PBE run on Sn2TaS2 (R3m) finished: volume = 23 A^3/atom
r²SCAN+rVV10 run on LiInGeS4 (I-4) finished: volume = 23 A^3/atom
r2SCAN run on Ra2Pd2Cd (Immm) finished: volume = 30 A^3/atom
r2SCAN run on YPaPoO6 (C2/m) finished: volume = 13 A^3/atom
HSE06 run on Bi(CO3)(OH) (P2_12_12_1) finished: volume = 12 A^3/atom
r2SCAN run on CrSiAs (C2/m) finished: volume = 14 A^3/atom
r2SCAN run on Ti2TaSb (Fm-3m) finished: volume = 17 A^3/atom
r2SCAN run on ZrNiSiH (P3m1) finished: volume = 12 A^3/atom